Simulation summary

According to harmonic transition-state theory on r2SCAN+rVV10//rev-vdW-DF2, the elementary step CH3NH2* → CH3* + NH2* on CoSi(100) with mixed Co/Si termination (remark: the same calculation in rev-vdW-DF2 missed its lab check on barriers; only an estimate, as no saddle converged; the slab's lower magnetic state isn't used) has a log10(k_1/s⁻¹), forward step, T = 200 °C of -4.9, a log10(k_1/s⁻¹), forward step, T = 300 °C of -1.8, a log10(k_1/s⁻¹), forward step, T = 400 °C of 0.4 and a log10 of the reactive sticking coefficient at 300 °C of -5.3.